Simulation summary

ωB97M-V//ωB97X-D3(BJ) run on gaseous ZrF(OH)⁻, anion of: fluoro(hydroxo)zirconium finished: spin multiplicity of the ground state = 2
ωB97M-V//PBE0-D3(BJ) run on gaseous AuMe3(NH3) finished: ground-state spin multiplicity = 1
ωB97M-V//ωB97X-D3(BJ) run on gaseous BiPh⁻, anion of: phenylbismuth finished: spin multiplicity of the ground state = 2
ωB97M-V//ωB97X-D3(BJ) run on gaseous CrI3⁻, anion of: chromium triiodide finished: spin multiplicity of the ground state = 5
ωB97M-V//ωB97X-D3(BJ) run on gaseous Si(O)H⁺, rearranged, cation of: hydridooxosilicon finished: spin multiplicity of the ground state = 1
ωB97M-V//ωB97X-D3(BJ) run on gaseous Rh(CO)(PMe3)⁺, cation of: carbonyl(trimethylphosphine)rhodium finished: spin multiplicity of the ground state = 1
ωB97M-V//ωB97X-D3(BJ) run on gaseous HfFCl, name: chlorofluorohafnium finished: spin multiplicity of the ground state = 1
ωB97M-V//ωB97X-D3(BJ) run on gaseous CrBr2⁺, cation of: chromium dibromide finished: spin multiplicity of the ground state = 4
ωB97M-V//ωB97X-D3(BJ) run on gaseous Ir(CO)(N2)⁻, anion of: carbonyl(dinitrogen)iridium finished: spin multiplicity of the ground state = 1
ωB97M-V//ωB97X-D3(BJ) run on gaseous Ir(acac)(CO)2⁺, cation of: (acetylacetonato)dicarbonyliridium finished: spin multiplicity of the ground state = 2
ωB97M-V//ωB97X-D3(BJ) run on gaseous ZrCp(NMe2)2⁺, cation of: (cyclopentadienyl)bis(dimethylamido)zirconium finished: spin multiplicity of the ground state = 1
ωB97M-V//ωB97X-D3(BJ) run on gaseous GaMe(CF3)⁻, anion of: methyl(trifluoromethyl)gallium finished: spin multiplicity of the ground state = 1
ωB97M-V//ωB97X-D3(BJ) run on gaseous RuO2I⁺, cation of: iododioxoruthenium (remark: a ground state's spin is unsure) finished: spin multiplicity of the ground state = 3
ωB97M-V//ωB97X-D3(BJ) run on gaseous NbBr3⁺, cation of: niobium tribromide finished: spin multiplicity of the ground state = 2
ωB97M-V//ωB97X-D3(BJ) run on gaseous Mo(OSi(OH)(OSiH3)2)Cl4 finished: ground-state spin multiplicity = 2
ωB97M-V//ωB97X-D3(BJ) run on gaseous Ti(C5Me5)(OMe), name: methoxo(pentamethylcyclopentadienyl)titanium finished: spin multiplicity of the ground state = 3